First-principles data

Crystal	Method	Remark	Single-step barrier height in enthalpy at 298 K [kJ mol⁻¹]
gas-phase reaction Ti(NiPr2)4 → Ti(NHiPr)(NiPr2)3 + propene	r²SCAN-D4//PBE0-D3(BJ)	not checked against measurements	270.6